AcCdIn (space group C2/m, #12) by r²SCAN → theoretical bandgap 0.00 eV
Al2GeMgN4 (space group I-42m, #121) by G0W0 with the Wannier-Mott model (from r2SCAN) (remark: with the binding by the Wannier-Mott model) → theoretical optical gap E_opt from G_0W_0 plus the Bethe-Salpeter equation 5.22 eV, lowest direct exciton energy (G0W0+BSE) 5.22 eV
CoNiPt2 (space group P4/mmm, #123) by r²SCAN → modulus of rigidity 108 GPa, modulus of elasticity in tension 279 GPa
CoCuGe2Hf2 (space group P3m1, #156) by r²SCAN → E_form -0.58 eV per atom
AlBa2F11V2 (space group P3_2, #145) by r2SCAN+U, with HSE06's ε∞ → highest zone-centre phonon wavenumber with the longitudinal-optical (LO) correction 724 cm-1
HfRuGe (space group P-62m) by r²SCAN → crystal density 12.04 g/cm^3, decomposition energy (negative if stable) 20 meV/atom, E_coh 6.31 eV per atom, total density of states (TDOS) at EF 0.36 per eV per atom
SSb3Y4 (space group R-3m, #166) by r2SCAN+rVV10 → plasma frequency along the a axis 3.39 eV, unscreened plasma frequency along b 3.39 eV, plasma frequency along the c axis 2.03 eV, plasma frequency maximized over polarization directions 3.39 eV
La4O12Ti3 (space group R-3, #148), (0001) surface by r²SCAN → γ_surf 0.92 J/m2